According to optB88-vdW, Al3As2P [Cc] (remark: doubtful: it includes the strain energy of another functional's geometry) has a ΔH_mix relative to AlP (F-43m) and AlAs (F-43m) of 2.952 meV per atom.